Computed values

According to r2SCAN on r2SCAN+rVV10 geometries, a surface O atom (bonded to 2 Hf, and to Sn of the adsorbate; 0.1 Å below the adsorbate-free surface's top heavy atom) beside reacted Sn(NMe2)4 (turned into C8H25N4Sn (with H from the slab, on Hf and O)) on hydroxylated m-HfO₂(001) at a bridging OH coverage of 7.6 nm⁻² (at a coverage of 0.95/nm²) (remark: other products may be lower) has a ground-state Bader charge of O of -1.28 e and a Bader charge on O in the core-hole state, including the charge of the hole of -0.79 e.